[PBEsol] RuMoTi2Sr4O12 (space group I4/mmm, No. 139): formation energy per atom = -2.78 eV per atom
[PBEsol] Bi2Se2Te (space group Immm, No. 71): formation energy per atom = -0.23 eV per atom; vs expt.: Bi2Se2Te (R-3m): formation enthalpy = -128 kJ/mol, or -0.265 eV/atom
[OFR2] CrMo4 (space group I4/m, No. 87) (remark: doubtful: it includes the strain energy of another functional's geometry): formation energy per atom = 0.07 eV per atom
[PBEsol] Ba2Sb2As3P (space group P1): formation energy per atom = -0.62 eV per atom
[r2SCAN] W6NbTa (space group Imm2, No. 44): formation energy per atom = -0.08 eV per atom
[PBEsol] SnCaGe3O9 (space group C2, No. 5): formation energy per atom = -1.98 eV per atom
[BEEF-vdW] Al3Ni3PtCo (space group P4mm, No. 99) (remark: doubtful: it includes the strain energy of another functional's geometry): formation energy per atom = -0.51 eV per atom
[PET-OMat-S+D3(BJ) (machine-learned potential)] W3S5Te (space group Cm): formation energy per atom = -0.79 eV per atom
[PET-OMat-S (machine-learned potential)] BiNi2SbAsP (space group P21, No. 4): formation energy per atom = -0.14 eV per atom
[MS-B86bl] PtZrHfSe6 (space group Cm, No. 8) (remark: doubtful: it includes the strain energy of another functional's geometry): formation energy per atom = -0.96 eV per atom
[PBEsol] In3BN4 (space group P63mc, No. 186): formation energy per atom = -0.11 eV per atom
[PBEsol] La5PSe4 (space group I4/mmm): formation energy per atom = -1.96 eV per atom
[PBEsol] K2Pb2AsSb (space group P3m1): formation energy per atom = -0.29 eV per atom
[r2SCAN] GaIn4As5 (space group R3m, No. 160): formation energy per atom = -0.39 eV per atom
[rev-vdW-DF2] TlCl3 (space group C2/m): formation energy per atom = -0.80 eV per atom; vs expt.: formation enthalpy = -315 kJ/mol (monoclinic, 298 K)
[PBEsol] Cu2NiCo (space group P-6m2, No. 187): formation energy per atom = 0.09 eV per atom